Simulation summary

compound & symmetry & system & theory & remark & result \\
\hline
CuFe$_{2}$GeC$_{2}$O$_{4}$F$_{12}$ & C2/m, monoclinic & - & r²SCAN+rVV10 & the magnetic order is undecided & net magnetization 0.05 μB/atom \\
Co2SiO4 & Fddd & (111) surface & r²SCAN & - & valence band maximum below the vacuum level 4.82 eV \\
Cs$_{14}$(Te$_{3}$)(PO$_{4}$)$_{4}$(010) surface & P1, triclinic & - & r²SCAN & - & surface energy γ 0.19 J/m^2 \\
CuFeSc$_{2}$O$_{5}$ & P$\bar{6}$m2, hexagonal & - & HSE & - & formation energy from the elements -2.64 eV/atom \\
Sn$_{2}$GeAs$_{4}$ & I$\bar{4}$2m, tetragonal & - & r²SCAN+rVV10 & - & V/N 26.4 Å3/atom \\
Cr(NH$_{3}$)$_{4}$O(OH)·2H$_{2}$O & Cm, monoclinic & - & r²SCAN+rVV10 & - & bulk modulus K 26 GPa \\
vanadium(III) oxyfluoride (VOF) & P2/m, monoclinic & - & r²SCAN+U & - & V/N 10.8 Å3/atom \\
YScO$_{2}$(10$\bar{1}$4) surface & R$\bar{3}$m, rhombohedral & - & r²SCAN & - & surface energy γ 0.97 J/m^2 \\